DFT results

formula; symmetry; case; method; defect formation energy [eV]
YSc2Pd4In intermetallic; R-3m, no. 166; neutral antisite scandium on the yttrium sublattice, vs. pure elements, 32 atoms/cell; PET-OMat-S (machine-learned potential); -0.2
BaPtZn3 intermetallic; I4mm, no. 107; neutral vacancy on the platinum sublattice, vs. pure elements, 25 atoms/cell; PET-OMAD-S (machine-learned potential); 1.8